Computed values

Formula	Symmetry	Functional	Remark	Result
orthorhombic Sn4Al3Y2	Cmce, no. 64	DFT (r2SCAN)	-	electronic density of states N(EF) with SO coupling 0.33 per eV per atom
orthorhombic Pt6Pd6Sr	Immm, no. 71	DFT (r2SCAN)	-	plasma frequency 3.64 eV; vF,rms 2.73 ×10⁵ m/s; λ × ρ0 11.5 ×10⁻¹⁶ Ω m²; minimum plasma frequency 3.27 eV; max. plasma freq. 4.11 eV; ρ0λ along the best axis 9.81 ×10⁻¹⁶ Ω m²
monoclinic PtRhLa4	P21/m, no. 11	DFT (r2SCAN)	-	bulk resistivity times mean free path along the axis where the product is largest 20.7 ×10⁻¹⁶ Ω m²
monoclinic Ho2PrCs3S6	C2/m, no. 12	r²SCAN+rVV10	-	formation energy from the elements -2.15 eV per atom
rhombohedral Zn15Ag2Ca2	R-3m, no. 166	DFT (r2SCAN)	-	real part of the dielectric function at 633 nm -13; imaginary relative permittivity (2nk) at 633 nm 21
InCrTeO6	P-31c	hybrid DFT (HSE06)	-	maximum absolute local magnetic moment on Cr (atomic-sphere integration) 2.44 Bohr magnetons
orthorhombic In2Rh5As	Pbam, no. 55	DFT (r2SCAN)	-	magnitude of CQ(As) 62.9 MHz; max. NQR freq. (As) 32.0 MHz
monoclinic C4H6CoO6	P21/c, no. 14	r²SCAN+U+rVV10	-	ΘCW -26 K
monoclinic Sr2AgAs2O8	C2/m, no. 12	hybrid DFT (HSE06)	-	theoretical band gap 2.22 eV
orthorhombic HfBa2O4	Pbam, no. 55	DFT (r2SCAN)	-	electric field gradient Vzz at Ba -20.8 ×10²¹ V/m²; Ba-site field-gradient asymmetry parameter 0.27; magnitude of CQ(Ba) 119 MHz; max. NQR freq. (Ba) 60.0 MHz; electric field gradient Vzz at Hf 34.4 ×10²¹ V/m²; Hf-site field-gradient asymmetry parameter 0.91
hexagonal Al3ZnHf2	P63/mmc, no. 194	DFT (r2SCAN)	-	Al–Al nearest-neighbor distance 2.56 angstrom; minimum Zn–Al interatomic distance 2.62 angstrom; minimum Hf–Al interatomic distance 3.04 angstrom
tetragonal Sn4Au3NiLa2	P-4m2, no. 115	DFT (r2SCAN)	-	bulk resistivity times mean free path along the axis where the product is largest 31.5 ×10⁻¹⁶ Ω m²
tetragonal Ni5TiSc4	P4/mmm, no. 123	DFT (r2SCAN)	metallic, and in good metals electrons carry most of the heat	Pugh's ductility index (B/G) 2.63; P-wave velocity VP 5.74 km s⁻¹; transverse sound velocity 2.88 km s⁻¹; average acoustic velocity 3.23 km s⁻¹; Debye temperature θD 389 K; minimum lattice thermal conductivity 1.0 W/(m·K)
rhombohedral rubidium lead trichloride	R-3, no. 148	r²SCAN shifted to the HSE06 gap + spin-orbit coupling	-	photon energy hν at the 1 per micron onset of direct absorption 4.35 eV; theoretical optical absorption onset relative to Eg 0.32 eV; photon energy hν at the 10 per micron onset of direct absorption 4.51 eV; linear absorption coefficient (direct transitions, 589 nm) 0.00 per μm; ideal solar cell efficiency η (thickness L = 0.5 μm, direct absorption) 0.0 %
rhombohedral CeNa8Si6O18	R-3m, no. 166	DFT (r2SCAN)	-	Pugh's ductility index (B/G) 2.21; P-wave velocity VP 6.98 km s⁻¹; transverse sound velocity 3.71 km s⁻¹; average acoustic velocity 4.15 km s⁻¹; Debye temperature θD 528 K; minimum lattice thermal conductivity 1.5 W/(m·K)
monoclinic Ir4Co3Fe2	C2/m, no. 12	DFT (r2SCAN)	-	theoretical band-gap energy (incl. SOC) 0.00 eV